Calculated properties

At the PBEsol level, Y2TaN3O (Immm) (at 15 GPa) shows a V/N of 13 Å^3/atom.